First-principles data

[r2SCAN+rVV10] CuAgI₂ (I-42d): density = 5.81 g/cm³, energy above competing phases = 20 meV/atom, cohesive energy = 2.76 eV/atom
[r2SCAN meta-GGA] LaNiCu3Zn (P-6m2): density = 8.03 g/cm³, energy above competing phases = 32 meV/atom, cohesive energy = 3.82 eV/atom, states at Fermi level = 0.59 per eV per atom
[r2SCAN meta-GGA] PtTl₂F₆ (P-3m1): density = 8.13 g/cm³, energy above competing phases = -75 meV/atom, cohesive energy = 3.54 eV/atom
[r2SCAN meta-GGA] Rh₃Ca₂B (R-3m): density = 7.09 g/cm³, cohesive energy = 4.78 eV/atom, states at Fermi level = 0.341 per eV per atom
[r2SCAN meta-GGA] Ga₂Mn₆ZrGe₄ (P6/mmm): density = 7.62 g/cm³, cohesive energy = 3.81 eV/atom, states at Fermi level = 0.417 per eV per atom
[r2SCAN meta-GGA] FeK₂S₂F (P-3m1): density = 2.97 g/cm³, energy above competing phases = 149 meV/atom, cohesive energy = 3.71 eV/atom
[r2SCAN meta-GGA] Gd2YH4 (R-3m): density = 6.17 g/cm³, energy above competing phases = 35 meV/atom, cohesive energy = 3.70 eV/atom, states at Fermi level = 0.30 per eV per atom
[DFT (PBE)] Th3Co2Si2 (Immm): density = 9.79 g/cm³, energy above competing phases = 59 meV/atom, cohesive energy = 6.00 eV/atom, states at Fermi level = 0.81 per eV per atom